Computed values

At the r2SCAN level, CrMnSe2 (P4/mmm) shows a net moment of 2.25 μB per atom. At the HSE06 level, CrTaO4 (Cmmm) (biaxially strained by -2% in the (001) plane) shows a net moment of 0.50 μB per atom. According to vdW-DF-cx, Co3NiB2 (Fmm2) (+1.5% strain along the [010] axis, no transverse cell relaxation) has a net moment of 0.41 μB per atom. According to mBJ, MnAlF5 (Cmcm) (spin-polarized, FM) has a net moment of 0.71 μB per atom. At the PBE level, a nanosheet of CoCl2 (-0.75% uniaxial strain along the shortest lattice vector) shows a net moment of 1.00 μB per atom. At the PBE level, MnPd2Sb (P4/mmm) (↑↓↑↓ spin stacking of (100) planes) shows a net moment of 0.00 μB per atom. Experimentally, MnPd2Sb (L21) has a saturation moment per atom of 1.1 μB (spontaneous magnetisation at 4.2 or 5 K). According to r2SCAN, KNaNiF4 (I4mm) has a net moment of 0.00 μB per atom. At the PBEsol level, LuTbMn4 (F-43m) shows a net moment of 0.68 μB per atom. According to PBE+D3(BJ), Mo3ReS8 (P-6m2) has a net moment of 0.02 μB per atom. At the r2SCAN level, NaCuV2O6 (C2/c) shows a net moment of 0.00 μB per atom. At the LDA level, CdSn3Cu2O6 (P4mm) shows a net moment of 0.00 μB per atom. According to PBE+U, SrCo2Ti2O8 (R-3) has a net moment of 0.00 μB per atom. At the r2SCAN level, Co3Pd2Ni2 (R3m) (+1.6% biaxial strain in the (0001) plane) shows a net moment of 1.17 μB per atom. At the PBEsol level, Cs2MnSe2 (Ibam) (with the lattice vectors of Cs2MnTe2) shows a net moment of 1.00 μB per atom. At the PBE+D3(BJ) level, InVTe4 (P-6m2) (spins ferromagnetic) shows a net moment of 0.23 μB per atom. At the PBE level, MnTe (P63/mmc) (biaxially strained by -0.5% in the (0001) plane) shows a net moment of 0.00 μB per atom. At the PBEsol level, NiFeO3 (R32) shows a net moment of 0.00 μB per atom. At the PBE level, a nanosheet of V3Se4S2 (with the lattice vectors of Sn3Se4S2) shows a net moment of 0.33 μB per atom. At the PBE level, Ni4Zn2Ga7 (C2/m) shows a net moment of 0.00 μB per atom. At the PBE level, MnSiCO (Cm) (biaxially strained by +1.5% in the (001) plane) shows a net moment of 0.00 μB per atom. According to rSCAN, Gd2SSe2 (P-6m2) has a net moment of 2.80 μB per atom. According to LDA+U, paraelectric hexagonal YMnO3 (P63/mmc) has a net moment of 0.80 μB per atom. In the lab, YMnO3 (hexagonal, P63cm) shows a saturation moment per atom of 0.04 μB (in a saturating field, average per Mn over oxygen-deficient strained film on Al2O3 with coexisting ferromagnetic and antiferromagnetic regions, SQUID magnetometry). According to r2SCAN, Ag4V2O7 (P-3m1) has a net moment of 0.00 μB per atom. At the PW91 level, Fe2Ni (I4/mmm) shows a net moment of 1.80 μB per atom.